Computed values

[r²SCAN] tetragonal Sr2Te5Cl2 [P-4m2]: reflectance difference between polarizations at 633 nm = 61 points
[r²SCAN] trigonal Ba2SrC6F5 [P3m1]: reflectance difference between polarizations at 633 nm = 73 points, mean interband contribution to Im ε between 800 and 2500 nm = 1.4, spectrally averaged (700–1350 nm) volume-normalised absorption of a small nanosphere in water = 40.8 μm² per μm³, spectrally averaged (400–700 nm) volume-normalised absorption of a small nanosphere in water = 3.0 μm² per μm³
[r²SCAN] Ca4MgNi3H12 [Im-3m]: reflectance difference between polarizations at 633 nm = 0 points, mean interband contribution to Im ε between 800 and 2500 nm = 5.8, spectrally averaged (700–1350 nm) volume-normalised absorption of a small nanosphere in water = 14.8 μm² per μm³, spectrally averaged (400–700 nm) volume-normalised absorption of a small nanosphere in water = 30.0 μm² per μm³
[r²SCAN] orthorhombic NaW3O8 [Pmma]: reflectance difference between polarizations at 633 nm = 54 points, mean interband contribution to Im ε between 800 and 2500 nm = 12.0, spectrally averaged (700–1350 nm) volume-normalised absorption of a small nanosphere in water = 10.1 μm² per μm³, spectrally averaged (400–700 nm) volume-normalised absorption of a small nanosphere in water = 45.0 μm² per μm³
[r²SCAN] cubic Li3CaY12O12N4 [Im-3m]: reflectance difference between polarizations at 633 nm = 0 points, mean interband contribution to Im ε between 800 and 2500 nm = 1.7, spectrally averaged (700–1350 nm) volume-normalised absorption of a small nanosphere in water = 23.6 μm² per μm³, spectrally averaged (400–700 nm) volume-normalised absorption of a small nanosphere in water = 36.5 μm² per μm³
[r²SCAN] Nd3ON2 [P-3m1]: reflectance difference between polarizations at 633 nm = 23 points, mean interband contribution to Im ε between 800 and 2500 nm = 11.9, spectrally averaged (700–1350 nm) volume-normalised absorption of a small nanosphere in water = 33.4 μm² per μm³, spectrally averaged (400–700 nm) volume-normalised absorption of a small nanosphere in water = 12.1 μm² per μm³
[r²SCAN] orthorhombic CaYHf2N4 [Imma]: reflectance difference between polarizations at 633 nm = 1 points, mean interband contribution to Im ε between 800 and 2500 nm = 0.8, spectrally averaged (700–1350 nm) volume-normalised absorption of a small nanosphere in water = 35.4 μm² per μm³, spectrally averaged (400–700 nm) volume-normalised absorption of a small nanosphere in water = 4.3 μm² per μm³
[r²SCAN] rhombohedral K6Na6WO6 [R-3]: reflectance difference between polarizations at 633 nm = 7 points, mean interband contribution to Im ε between 800 and 2500 nm = 8.6, spectrally averaged (700–1350 nm) volume-normalised absorption of a small nanosphere in water = 28.2 μm² per μm³, spectrally averaged (400–700 nm) volume-normalised absorption of a small nanosphere in water = 30.8 μm² per μm³
[r²SCAN] orthorhombic C20H56Br [Cmm2]: reflectance difference between polarizations at 633 nm = 72 points
[r²SCAN] monoclinic Ca7Nb8O24 [Pm], wavelength: 633, thickness: 10: reflectance difference between polarizations at 633 nm = 15 points, spectrally averaged (400–700 nm) volume-normalised absorption of a small nanosphere in water = 5.0 μm² per μm³, spectrally averaged (700–1350 nm) volume-normalised absorption of a small nanosphere in water = 40.2 μm² per μm³, mean interband contribution to Im ε between 800 and 2500 nm = 2.0
[r²SCAN] cubic Mg3NbN3F [Pm-3m]: reflectance difference between polarizations at 633 nm = 0 points, mean interband contribution to Im ε between 800 and 2500 nm = 0.8, spectrally averaged (700–1350 nm) volume-normalised absorption of a small nanosphere in water = 43.2 μm² per μm³, spectrally averaged (400–700 nm) volume-normalised absorption of a small nanosphere in water = 4.9 μm² per μm³
[r²SCAN] triclinic Bi3MgZn2O8 [P-1]: reflectance difference between polarizations at 633 nm = 6 points, a* minus b* in the CIE L*a*b* colour space = -6.0